* amorphous oxide with a metal composition of In:Ga:Zn = 5:1:3, In atom (with a share of the trapped electrons; neighbours O at 2.14, 2.17, 2.23 and 2.30 Å; nearest metal In at 2.92 Å; 1.81 Å from the defect) at an O vacancy holding one H (charge -1; as H on metal; the missing O was bonded to 4 In; nearest metals In at 1.8 Å, In at 1.9 Å, In at 2.1 Å, In at 2.8 Å and Ga at 3.7 Å): DFT (r2SCAN) (remark: not checked against measurements; a learned potential made the glass; it may ionize in a larger cell; metals trap two of the electrons, and in HSE06 such forms are almost never as stable as charge +1; without the cell's charged background, about 0.2 eV higher per unit of positive charge; with the core hole its sign may differ) initial-state In 1s binding-energy shift (relative to its element's mean in the defect-free film) 0.10 eV, initial-state In 1s binding-energy shift (relative to the same atom without the defect) 0.33 eV
* clean (11-20)-oriented AlN surface, reaction AsH3(g) → AsH2* + H* (dissociative adsorption; AsH2 goes to the Al atom and H to the N atom) at two bonded surface atoms (bare Al and bare N), 1.07 nm² supercell: r2SCAN+rVV10 zero-point correction to the activation barrier (from the adsorbed state) -0.11 eV, zero-point correction to the transition-state energy (relative to the separated reactants) -0.04 eV, zero-point correction to the adsorption energy before reaction 0.07 eV, zero-point correction to the reaction energy (from the separated reactants to the product) 0.12 eV
* single Ru atom adsorbed on the Au(111) surface at a biaxial tensile strain of 3%: transition-state theory on PBEsol with r2SCAN+rVV10's prefactor (remark: not checked against measurements; the adatom is metastable, as it's lower once it enters or rearranges the surface; only a scale, as the barrier is under 3 kT) rate per path of hopping in the easiest direction (250 °C) 1.8e+11 s⁻¹, rate per path of hopping in the easiest direction (400 °C) 3.4e+11 s⁻¹
* F-terminated Si(110) (one F per surface Si atom), etch step Cl2(g) → Cl (on a further Si and its neighbour Si) + Cl (on the site's own Si), with the surface's Si-Si parted (the first reaction of Cl2 near the Si-Si chain bond of (*Si)(*SiF)2SiF), 1.25 nm² surface cell: HSE06-D3(BJ)//r2SCAN+rVV10 (remark: not checked against measurements) adsorption energy before reaction (negative if bound) -0.22 eV, reaction energy (from the separated reactants to the product) -0.86 eV